Simulation summary

When P_In–Mg_In in InP (in the q = -1 charge state) is calculated with r2SCAN (remark: such values missed their lab check, which had only other elements; one k-point can split like atoms by about 0.3 eV), the In 3d initial-state CLS (binding-energy scale, perfect-crystal reference) of one atom at a distance of 3.6 Å from the defect centre is -0.07 eV, the P 2p initial-state CLS (binding-energy scale, perfect-crystal reference) of one atom at a distance of 3.7 Å from the defect centre is -0.66 eV, the In 3d binding energy shift from the defect-free crystal in the initial-state approximation, for one atom 4.1 Å from the defect centre (lower value of 2 site types at this distance) is -0.53 eV, the In 3d BE shift vs. defect-free bulk in the initial-state approximation (single atom 4.1 Å from the defect centre, higher-valued of 2 environments at this distance) is -0.19 eV, the P 2p binding energy shift from the defect-free crystal in the initial-state approximation, for one atom 4.1 Å from the defect centre (lower value of 2 site types at this distance) is -0.76 eV and the P 2p BE shift vs. defect-free bulk in the initial-state approximation (single atom 4.1 Å from the defect centre, higher-valued of 2 environments at this distance) is -0.25 eV.